Calculated properties

1. SrAg2Se2 (C2/c): r2SCAN+SOC m_h* (harmonic average over directions) 0.580 m_e
2. In3Sc2N5 (C2/m), +2% uniaxial strain along [001]: PBEsol m_h* (harmonic average over directions) 0.447 m_e, strain-induced change in total energy 4.679 meV per atom, uniaxial stress σ (positive in tension) 6.443 GPa
3. InGa4N5 (Cm), at 3 GPa: PBEsol m_h* (harmonic average over directions) 0.320 m_e
4. orthorhombic benzene (C6H6), +1.5% biaxial strain parallel to (010): r2SCAN+D3(BJ) m_h* (harmonic average over directions) 2.370 m_e, strain-induced change in total energy 0.176 meV per atom, average in-plane stress (tensile positive) 0.194 GPa
5. NaSrTiNbO6 (F-43m): r2SCAN (remark: doubtful) m_h* (harmonic average over directions) 1.401 m_e
6. Mg3Y2LuN3O3 (C2/m), lattice parameters set to Mg3LuSc2N3O3 values: r2SCAN m_h* (harmonic average over directions) 0.296 m_e, VRH shear modulus G 161.1 GPa, Hill-averaged Young's modulus 400.6 GPa, Hill-averaged Poisson ratio 0.243, longitudinal sound velocity v_l (polycrystalline) 8.558 km s⁻¹
7. Pb2Hg3S4Se (Imm2): PBEsol m_h* (harmonic average over directions) 0.504 m_e
8. GaTaO4 (P1): r2SCAN (remark: doubtful) m_h* (harmonic average over directions) 3.536 m_e
9. Y4SiO8 (C2/m): mBJ (remark: doubtful) m_h* (harmonic average over directions) 6.936 m_e
10. Ge2SeTe (Pmn21): GLLB-SC m_h* (harmonic average over directions) 0.248 m_e
11. MnPb4S2Te3 (I4mm): r2SCAN m_h* (harmonic average over directions) 0.340 m_e, maximum local spin moment 4.450 μB
12. BaCdGeS4 (P2_1/m): TASK m_h* (harmonic average over directions) 1.063 m_e, median energy of optical transitions 7.518 eV